Computed values

| crystal | symmetry | case | method | remark | result |
|---|---|---|---|---|---|
| SnIn<sub>2</sub>MnO<sub>6</sub> | R-3 | neutral fluorine interstitial, 30 atoms/cell | vdW-DF2 | not the ground state | DOS within ~0.4 eV of E<sub>F</sub> 0.115 states/eV per atom; spin polarization around the Fermi energy 95.77 %; cell spin magnetic moment 13.95 Bohr magnetons; maximum spin magnetic moment on a single atom 4.529 Bohr magnetons |
| In<sub>2</sub>La<sub>5</sub>As | I4/mcm | antimony at the arsenic position, 1-in-4 replacement | HSE06 | - | DOS within ~0.4 eV of E<sub>F</sub> 0.765 states/eV per atom |
| Sc<sub>6</sub>P<sub>2</sub>S<sub>3</sub>O | P-1 | - | SOGGA11 | - | DOS within ~0.4 eV of E<sub>F</sub> 0.409 states/eV per atom |
| Sn<sub>2</sub>InNi<sub>8</sub> | Immm | - | LDA | - | DOS within ~0.4 eV of E<sub>F</sub> 0.940 states/eV per atom |